First-principles data

Crystal & Symmetry & System & Method & Remark & E$_{abs}$ for hole photoemission to the valence band from q = +1 (vertical) [eV] \\
\hline
bixbyite In2O3 & Ia-3 & Mo on In's site next to a vacancy of In, on the In site with 6 O neighbours at a mean 2.18 Å and the In site with 6 O neighbours at a mean 2.19 Å, net spin 1 μB at charge +1 and 0 μB at charge 0 & r²SCAN & one charge is never the lowest (negative U); the host also self-traps holes; such energies were too low in their lab check & 1.24 \\